First-principles data

Formula, Symmetry, System, Functional, Result, measured
Ag, R-3m, -, DFT-PBEsol, ρ(300 K) 2.0 μΩ-cm, Ag (Fm-3m): resistivity = 1.6 μΩ cm (300 K)
CuPt-ordered InAlP2, R3m, -1% uniaxial strain along [0001], GFN1-xTB (tight binding), "ΔE vs. the undeformed cell 0.722 meV per atom; σ (uniaxial, tension positive) -0.983 GPa", -